Simulation summary

[AM05] Sc3GaO6 (scandium gallium oxide) (space group R3): mixing enthalpy with respect to R-3c Sc2O3 and R-3c Ga2O3 = 24.15 meV per atom
[PBE+rVV10L] ScGa3O6 (scandium gallium oxide) (space group R3) (remark: doubtful: it includes the strain energy of another functional's geometry): mixing enthalpy with respect to R-3c Sc2O3 and R-3c Ga2O3 = 22.80 meV per atom